First-principles data

[BEEF-vdW] AlB2-type CrB2 (P6/mmm) (remark: doubtful): ΔE_f = -0.34 eV atom⁻¹ [experiment: formation enthalpy = -125.4 kJ/mol (298 K)]